Formula, Symmetry, Case, Method, Result
MnFe2Sn, P4/mmm, -, AM05+SOC, density of states N(E) averaged over approximately E_F ± 0.4 eV 1.080 states/eV per atom; maximum spin magnetic moment on a single atom 2.865 μB; largest orbital moment magnitude on any atom 0.023 μB
TaPtTe5, Cmcm, -3% biaxial strain in the (010) plane, r2SCAN+D3(BJ), density of states N(E) averaged over approximately E_F ± 0.4 eV 0.257 states/eV per atom; ΔE vs. the undeformed cell 25.87 meV/atom; mean in-plane stress σ_∥ (positive = tensile) -5.082 GPa
CoCu₂Sb₈, P1̄, -, LDA, density of states N(E) averaged over approximately E_F ± 0.4 eV 0.433 states/eV per atom
Cu₄Sn₂SeSTe₄, Cm, constrained to the Cu₄Ge₂SeSTe₄ lattice, r2SCAN, density of states N(E) averaged over approximately E_F ± 0.4 eV 0.188 states/eV per atom
Ti₇P₃, P6₃mc, constrained to the Sc₇P₃ lattice, PBEsol, density of states N(E) averaged over approximately E_F ± 0.4 eV 1.254 states/eV per atom
NaPb2Fe2N3, C2/c, -, r2SCAN, density of states N(E) averaged over approximately E_F ± 0.4 eV 0.443 states/eV per atom
SnCd₅SeTe₅, Cm, constrained to the SnGe₅SeTe₅ lattice, r2SCAN, density of states N(E) averaged over approximately E_F ± 0.4 eV 0.236 states/eV per atom
ZrNbTi₂V₂Ru₂, P4̄m2, -, PBEsol, density of states N(E) averaged over approximately E_F ± 0.4 eV 1.160 states/eV per atom; maximum spin magnetic moment on a single atom 1.001 μB